compound  space group  method  result
MnAs2S4  C2/m, monoclinic  r2SCAN+rVV10  net spin moment 0.00 μ_B/atom
TaNi9Sb2  P4/mmm, tetragonal  r²SCAN  density of states at the Fermi level with spin-orbit coupling 0.47 per eV per atom